GFN1-xTB (tight binding) run on S3Se5W4 (#156), P3m1 order with 25% unlike pairs finished: energy relative to the P3m1 ordering with 30% unlike pairs = -2.083 meV atom⁻¹